Calculated properties

When Fe2Ni3Pt2 in C2/m is calculated with DFT (r2SCAN), the single-crystal elastic constant C46 is 3.5 GPa. When Zr6GaC4 in Cmcm is calculated with DFT (r2SCAN), the average Bader charge of Zr is 1.70 e, the average Bader charge of Ga is -1.70 e and the average Bader charge of C is -2.12 e.